Computed values

- TaPt3S2Se6 (space group Pm, No. 6), antimony incorporated on the sulfur sublattice (next to 2 Pt and 1 Ta), 1 out of 6: PBE+D3(BJ) density of states within about 0.4 eV of the Fermi energy 0.265 states/eV per atom